Simulation summary

r2SCAN50 gives Cu2TlInS4 (I-4) (remark: doubtful) a theoretical largest gap near EF of 3.064 eV.
DFT-LDA predicts that neutral Li_i in Ca6GeO8 (Fm-3m) (30 atoms/cell) has a theoretical largest gap near EF of 1.830 eV and a theoretical energy separation between the highest filled and lowest empty states of 0.000 eV.
HSE gives Ag_Cd (site 2 of 3) in CdZnTe2 (C2) (1 in every 9 substituted) a theoretical largest gap near EF of 1.553 eV and a theoretical energy separation between the highest filled and lowest empty states of 0.000 eV.
HSE03 gives Ga5AlP5Sb (Pmm2) a theoretical largest gap near EF of 1.304 eV and a theoretical energy separation between the highest filled and lowest empty states of 1.304 eV.
MGGAC predicts that Ge substituting for Ga (site 5 of 6) in Ga6AlN7 (R3m) (16.7% Ge) (remark: doubtful) has a theoretical largest gap near EF of 1.605 eV.
HISS gives neutral V_I (3-fold site) in Na2YAgI6 (R3) (30 atoms/cell) a theoretical largest gap near EF of 4.012 eV, a theoretical energy separation between the highest filled and lowest empty states of 0.189 eV, a total magnetization of the cell of 1 μB and a maximum site-projected spin moment of 0.218 μB.
HSE predicts that neutral V_F (next to 1 Li, 1 Na and 2 Y) in NaLiY2F8 (Cmcm) (24 atoms/cell) has a theoretical largest gap near EF of 6.493 eV, a theoretical energy separation between the highest filled and lowest empty states of 1.544 eV, a total magnetization of the cell of 1 μB and a maximum site-projected spin moment of 0.077 μB.
LAK gives Rb2Sb2Al2O7 (P-3m1) a theoretical largest gap near EF of 4.009 eV and a theoretical energy separation between the highest filled and lowest empty states of 4.009 eV.
WC gives Hf_Sb in chalcostibite CuSbS2 (1 in every 8 substituted) a theoretical largest gap near EF of 0.252 eV and a theoretical energy separation between the highest filled and lowest empty states of 0.000 eV. As measured, CuSbS2 (Pnma) has an optical gap of 1.5 eV (surface oxidised to antimony oxide, optical measurements).
HSE06+D3(BJ) gives neutral V_Pt (site 2 of 3) in SnPt3Se8 (P2/m) (24 atoms/cell) (remark: doubtful: a missing or small moment may come from starting with too little spin, or none) a theoretical largest gap near EF of 0.209 eV and a theoretical energy separation between the highest filled and lowest empty states of 0.000 eV.
HSE gives Rb2Cd2OSe2 (C2/m) a theoretical largest gap near EF of 2.384 eV and a theoretical energy separation between the highest filled and lowest empty states of 2.384 eV.
HSE gives ZnN2H4Te (P2_1) a theoretical largest gap near EF of 3.103 eV and a theoretical energy separation between the highest filled and lowest empty states of 3.103 eV.
MS-PBEl predicts that neutral V_Mg in Mg2ZrO4 (Fd-3m) (28 atoms/cell) has a theoretical largest gap near EF of 4.137 eV and a theoretical energy separation between the highest filled and lowest empty states of 0.128 eV.
DD-RSH-CAM predicts that neutral S_Se (site 1 of 2) in CdZn5S4Se2 (Pm) (24 atoms/cell) has a theoretical largest gap near EF of 3.205 eV and a theoretical energy separation between the highest filled and lowest empty states of 3.205 eV.
HSE predicts that Zn substituting for Li in LiVN2 (I-42d) (1 in 8) has a theoretical largest gap near EF of 2.120 eV and a theoretical energy separation between the highest filled and lowest empty states of 0.000 eV.
HSE predicts that neutral V_Cl in TlHgInCl6 (P312) (27 atoms/cell) has a theoretical largest gap near EF of 1.512 eV, a theoretical energy separation between the highest filled and lowest empty states of 1.346 eV, a total magnetization of the cell of 1 μB and a maximum site-projected spin moment of 0.415 μB.